crystal & space group & case & functional & remark & result \\
\hline
gaseous ScF2 & - & name: scandium difluoride & binary-encounter-Bethe (BEB) theory on G0W0 levels//ωB97X-D3(BJ) & not checked against measurements & Maxwellian EII rate coefficient at kT_e = 2 eV 4.7e-16 m³/s; Maxwellian EII rate coefficient at kT_e = 3 eV 2.3e-15 m³/s; Maxwellian EII rate coefficient at kT_e = 5 eV 1e-14 m³/s; Maxwellian EII rate coefficient at kT_e = 10 eV 4.4e-14 m³/s \\
amorphous Ga-Zn-O with Ga:Zn = 5:1 & - & Ga atom (bonded to 4 O; 3.26 Å from the defect) at an O vacancy (charge +2; the missing O was bonded to 3 Ga; nearest metals Ga at 2.2 Å, Ga at 2.3 Å, Ga at 2.4 Å, Ga at 2.9 Å and Ga at 3.3 Å) & r2SCAN meta-GGA & not checked against measurements; a learned potential made the glass; without the cell's charged background, about 0.2 eV higher per unit of positive charge; with the core hole its sign may differ & Ga 1s binding energy shift without final-state effects, relative to the Ga average in the defect-free film 0.07 eV; ΔEB(Ga 1s, initial state) with respect to the same site in the defect-free cell 0.02 eV \\
Fe on Ga's site with added H near the interface of Al2O3 on GaN(0001) & - & 3.4 Å into the GaN from interface 1, the Ga face, (0001), of GaN against Al2O3 & r2SCAN meta-GGA & one site in one model; not checked against measurements & energy gain on capture of a free H atom (positive if bound) without change of the charge state 0 1.73 eV; hydrogen binding energy referenced to the isolated atom (Fermi energy at the center of the GaN bandgap, positive if favorable) 1.73 eV; H binding energy relative to the gas-phase atom (positive when bound, electron chemical potential at the GaN CBM) 1.73 eV \\
cubic ordered Mg₀.₂₅Zn₀.₇₅Se & P4̄3m, #215 & substitutional Ta on the Zn site (TaZn), ordered alloy & DD-RSH-CAM & - & minimum Ta–Se interatomic distance in charge state +3 2.41 Å; off-centre displacement of the Ta atom at charge +3 0.01 Å; minimum Ta–Se interatomic distance in charge state +2 2.45 Å; off-centre displacement of the Ta atom at charge +2 0.01 Å; minimum Ta–Se interatomic distance in charge state +1 2.53 Å; off-centre displacement of the Ta atom at charge +1 0.00 Å \\